Crystal, Space group, System, Theory, Remark, Result
Ti2Mo3S10, No. 8, "atomically thin sheet, 1L", DFT (r2SCAN), -, ionization potential 6.27 eV
Li10C19PO20, No. 8, -, hybrid DFT (HSE06), -, theoretical widest gap near the Fermi level 1.876 eV; theoretical gap between filled and empty levels 1.876 eV; largest spin moment on one atom 0.125 μB
AlB2P2Sb, No. 156, -, AFQMC, -, cohesive energy 4.344 eV/atom
KAuSe, No. 63, "mercury incorporated on the gold sublattice (Hg_Au), 1 of 8 replaced", optB88-vdW, -, net spin moment of the cell 0.999 μB; largest spin moment on one atom 0.193 μB
Cs2ZnSnSe4, No. 121, -, hybrid DFT (HSE06), -, density 4.781 g/cm³; mean distance to the nearest neighbour 2.785 Å; lattice constant a 8.729 Å; lattice constant c 6.981 Å; mean distance from Se to its 2 nearest neighbours 2.550 Å
MgLaZnIn, No. 216, "mercury incorporated on the zinc sublattice (Hg_Zn), 1 of 8 replaced", hybrid DFT (HSE06), -, theoretical gap between filled and empty levels 0.000 eV
EuAgSeF, No. 129, "(100) surface plane, 10.2 Å thin film", hybrid DFT (HSE06), -, net magnetic moment 1.75 μB per atom
HfZrPtTe6, P3m1, "neutral Te vacancy (site 2 of 6), 36-atom cell", DFT (r2SCAN), "doubtful: the average over energy may be far from the value at the Fermi level itself, and can even change the other way", density of states within about 0.4 eV of the Fermi level 0.314 states/eV per atom
RhCoAl2, No. 225, "gallium incorporated on the cobalt sublattice (Ga_Co), 1 of 8 replaced", r2SCAN+rVV10, -, density of states within about 0.4 eV of the Fermi level 0.454 states/eV per atom
CaMgAuIn, No. 12, "(110) surface plane, 12.4 Å thin film", rMS-RPBEl, -, work function 3.73 eV
ordered InAs0.75Sb0.25, No. 25, "neutral fluorine interstitial (F_i), supercell size: 32 atoms, reference: pure elements", WC, doubtful: it includes the strain energy of another functional's geometry, formation energy -2.59 eV
3R-CuGaO2, -, "molybdenum incorporated on the gallium sublattice (Mo_Ga), 14.3% Mo substitution", GAM, -, net spin moment of the cell 3 μB; largest spin moment on one atom 2.570 μB